With DFT-LDA, we obtain for Ge substituting for B in CaB2H8 (P42/m) (1 in 8) a net spin moment of the cell of 1 μB and a largest spin moment on one atom of 0.119 μB.